{"compound": "the gas-phase dissociation SnH3(NCO)⁺ → SnH3⁺ + NCO", "method": "ωB97M-V//ωB97X-D3(BJ)", "remark": "not checked against measurements", "energy of dissociation at 0 K [eV]": 1.34}
{"compound": "low-density a-InGaZnO4 (ρ = 5.24 g/cm³)", "system": "96 O atoms, defect-free quenched configuration #8", "method": "r2SCAN", "remark": "not checked against measurements; a learned potential made the glass", "site-averaged O 1s binding energy shift ΔEB neglecting final-state effects for the 4 atoms with a first coordination shell of 3 In, relative to the overall O average [eV]": -0.28, "initial-state contribution to the oxygen 1s binding-energy shift, averaged over the 4 sites bonded to 3 indium and 1 gallium atoms and referenced to the average of all oxygen sites [eV]": 0.24, "site-averaged O 1s binding energy shift ΔEB neglecting final-state effects for the 3 atoms with a first coordination shell of 4 In, relative to the overall O average [eV]": 0.22, "initial-state contribution to the oxygen 1s binding-energy shift, averaged over the 8 sites bonded to 1 indium and 2 gallium atoms and referenced to the average of all oxygen sites [eV]": 0.19, "average initial-state O 1s binding energy shift of the 17 atoms coordinated by 1 In, 1 Ga and 1 Zn relative to the overall O average [eV]": -0.09, "average initial-state O 1s binding energy shift of the 3 atoms coordinated by 1 In, 1 Ga and 2 Zn relative to the overall O average [eV]": 0.32}
{"compound": "a single Mo adatom on Ti(0001) under 1.5% of biaxial compression", "method": "r2SCAN+rVV10", "remark": "this method missed its lab check on metal adatoms; functionals disagree on its spin", "energy of adsorption from the free atom (negative for stable adsorption) [eV]": -4.146}
{"compound": "3C-CSi", "system": "Rh dopant on a Si site, most favourable atomic arrangement for each defect charge", "method": "HSE06", "remark": "the spin is unsure; not checked against measurements", "(-/0) defect level above the top of the valence band [eV]": 2.20, "dε(0/-1)/dP, referenced to the VBM [meV/GPa]": 7, "rate of change with pressure of EC − ET for the (0/-1) level [meV/GPa]": -9}